At the r2SCAN level, Ti3MnPd2Al3 in P-62m, #189 shows a mean spins by Hirshfeld partitioning (Mn) of 0.33 μB. According to r2SCAN, Zr8VSn2 in Immm, #71 has a mean spins by Hirshfeld partitioning (V) of 1.53 μB. At the r2SCAN level, TaVSb4 in Cm, #8 (remark: The state that began with all its spins parallel has lost its moments, and lies 0.41 meV per spin above this order in r2SCAN, which is far less than parallel spins do in the model. So its spins don't follow the model, and none of these values can be relied on) shows a mean spins by Hirshfeld partitioning (V) of 0.57 μB. According to r2SCAN, CrRh5Pd2 in I4/mmm has a mean spins by Hirshfeld partitioning (Cr) of 2.49 μB. At the r2SCAN level, Sc5Fe2Au in I4/mcm, #140 shows a mean spins by Hirshfeld partitioning (Fe) of 2.05 μB. According to r2SCAN, Ba4CrNb3O12 in Im-3m, #229 has a mean spins by Hirshfeld partitioning (Cr) of 2.53 μB. At the r2SCAN level, Hf2FePd in P4/mmm, #123 shows a mean spins by Hirshfeld partitioning (Fe) of 1.69 μB. According to r2SCAN, YNb2Fe2 in I4/mmm, #139 (remark: The state that began with all its spins parallel has lost its moments, and lies 37 meV per spin above this order in r2SCAN, which is far less than parallel spins do in the model. So its spins don't follow the model, and none of these values can be relied on) has a mean spins by Hirshfeld partitioning (Fe) of 1.46 μB.